Computed values

Task: estimate the r2SCAN+rVV10 result for a surface O atom (bonded to 2 Si, and to Ta of the adsorbate; 0.3 Å below the adsorbate-free surface's top heavy atom) beside intact adsorbed Ta(NMe2)5 on dried a-SiO$_{2}$ slab with a free OH coverage of 1.4 nm⁻² and strained Si exposed at the surface (at a coverage of 0.69/nm²) (remark: one small patch, and a learned potential made the glass; the surface is metastable, as it has a lower form; at best metastable, as a reacted form is lower).
Answer: O-Si bond length (min) 1.66 Å, max. O-Si bond distance 1.97 Å and substrate–adsorbate bond distance d(O–Ta) 2.18 Å